- monoclinic HfO2, boron interstitial, charge -2, spin 1/2, about C1 symmetry, nucleus: Hf with 7 O at 2.05 to 2.24 Å, 4.72 Å from the atom with the most spin: PBEsol on HSE06 geometries (remark: hardly checked against measurements for such a metal; this charge is never the stable one; the orbital term is left out, and may be large; the isotropic part lacks core polarization) A_iso(¹⁷⁷Hf) 20.7 MHz, axial hyperfine constant b of hafnium-177 with A∥ = a + 2b 1.54 MHz